First-principles data

compound	case	functional	remark	shortest bond length O-Hf [Å]	longest bond length O-Hf [Å]	bond length O-Hf (to the adsorbate) [Å]
bare monoclinic-phase HfO2 (-111) substrate	surface O atom (bonded to 3 Hf, and to Hf of the adsorbate; 0.2 Å below the adsorbate-free surface's top heavy atom) beside the adsorbed product of the step HfCl4 → HfCl3* + Cl*, 0.76 nm⁻² coverage	r2SCAN+rVV10	the product may have lower forms	2.18	2.52	2.04